Simulation summary

formula & space group & functional & mean distance between the titanium site and the 11 closest atoms [Å] \\
\hline
LiScTiCoCu₂Al₃ & Pm & r2SCAN & 2.771 \\